At the HSE06 level, P on Si's site with added H near the interface of nitrided SiO2 on the polar faces of 4H-SiC (0.7 Å inside 4H-SiC at interface 1 with nitrided SiO2 (Si face, (0001))) (remark: one site in one model; not checked against measurements) shows a binding energy (bound if positive) versus interstitial H at a depth of 4.9 Å in 4H-SiC, Fermi energy at the VBM of 4H-SiC of 1.56 eV, a dissociation energy to interstitial H 4.9 Å inside the 4H-SiC, Fermi level at the middle of the 4H-SiC band gap of 2.63 eV and a dissociation energy to interstitial H 4.9 Å inside the 4H-SiC, Fermi level at the bottom of the 4H-SiC conduction band of 3.06 eV.